Calculated properties

- Hf2TiCo2Pd2As4 (Pm, No. 6): DFT-r2SCAN total spin mag. moment incl. SO coupling 1.40 μB per formula unit
- Pd12Au3Al (P4/mmm, No. 123): DFT-r2SCAN total spin mag. moment incl. SO coupling 0.66 μB per formula unit
- Y4RhSn (C2/c, No. 15): DFT-r2SCAN total spin mag. moment incl. SO coupling 0.36 μB per formula unit
- Ta2Fe5GaB2 (P4/mbm): DFT-r2SCAN total spin mag. moment incl. SO coupling 1.20 μB per formula unit
- Mn3IrSi (P213, No. 198): DFT-r2SCAN total spin mag. moment incl. SO coupling 3.42 μB per formula unit
- FeIr2Al3 (P4/mmm, No. 123): DFT-r2SCAN total spin mag. moment incl. SO coupling 0.09 μB per formula unit
- Ba2ZnSnN (P21/m, No. 11): r2SCAN+rVV10 total spin mag. moment incl. SO coupling 0.12 μB per formula unit
- Hf6InSn (Pm-3, No. 200): DFT-r2SCAN total spin mag. moment incl. SO coupling 0.22 μB per formula unit
- Hf4Co7Ge6 (Im-3m, No. 229): DFT-r2SCAN total spin mag. moment incl. SO coupling 0.97 μB per formula unit
- La2AuSn2 (C2/m, No. 12): DFT-r2SCAN total spin mag. moment incl. SO coupling 0.83 μB per formula unit
- Cs4Np3Si4O17 (C2/m, No. 12): r2SCAN+U total spin mag. moment incl. SO coupling 2.80 μB per formula unit
- La5Ir2Sb (I4/mcm): DFT-r2SCAN total spin mag. moment incl. SO coupling 0.43 μB per formula unit